Computed values

crystal, space group, system, functional, remark, magnetic moment per atom [μB per atom]
NbCr3C4, C2/m, spins alternating (010) planes, DFT-PBE, -, 0.0
KNaCoO2 (potassium sodium cobalt oxide), "Cccm, no. 66", -, PBE+U, -, 0.0
V7TlO12, C2/m, -, DFT-r2SCAN, -, 0.6
CrFeCl4 (chromium iron chloride), "Cm, no. 8", +2.4% biaxial strain in the (001) plane, rev-vdW-DF2, -, 1.3
Nb3VN4 (niobium vanadium nitride), "Pm-3m, no. 221", -, DFT-r2SCAN, "doubtful: the run may have ended in a false, metastable or unconverged electronic or spin state", 0.0
FePdPt2, P4/mmm, -, DFT-PBEsol, not the ground state, 1.1
RbV3O6F, "R-3, no. 148", -, DFT-r2SCAN, -, 0.3
Ta3Cr2AlB5 (tantalum chromium aluminum boride), "P6_3/mmc, no. 194", -, DFT-PBE, -, 0.0
intermetallic Ru2RhCo, "Pmm2, no. 25", +3% biaxial strain in the (001) plane, DFT-PBEsol, -, 0.0
CeO (cerium monoxide), "R3m, no. 160", -, DFT-PBE, not the ground state, 0.1
MnCl2, C2/m, -, DFT-PBEsol, -, 0.0
intermetallic Mn3CuAu2Sn2, "Amm2, no. 38", +2% uniaxial strain along [100], DFT-PBE, -, 1.3